{"formula": "α-cristobalite SiO2(101) with 4.9 single silanols per nm²", "case": "band of the Si-O stretch of O bonded to Hf and Si (mixed with the Hf-O stretch of O bonded to Hf and Si; one mode per cell) at the reacting site before the step O-HfI3* + H2O → O-HfI2(OH)* + HI (earlier: HfI4 binds at O-H and loses I as HI), 1.6 nm² cell", "xc": "r2SCAN+rVV10", "average length of the stretching bonds [Å]": 1.622, "longitudinal Cartesian force constant between the bonded atoms [eV/Å²]": 22.3, "assigned motion's contribution to the vibrational band [%]": 52}
{"formula": "AlNTi₂", "sg": "P6₃/mmc, no. 194", "case": "Ge dopant on an Al site (Ge_Al)", "xc": "optB86b-vdW on r2SCAN geometries", "remark": "not checked against measurements", "heat of solution of germanium (references: bulk Ge and bulk Al) [eV]": -0.28}